| Compound | Symmetry | Functional | avg. NN distance at the W site (13 neighbors) [Å] |
|---|---|---|---|
| monoclinic NiSi₂W | Cm, no. 8 | r²SCAN | 2.687 |